DFT results

Calculations on Ca4GeSi (Pmc21) with r²SCAN+rVV10 yield a calculated band gap of 0.52 eV.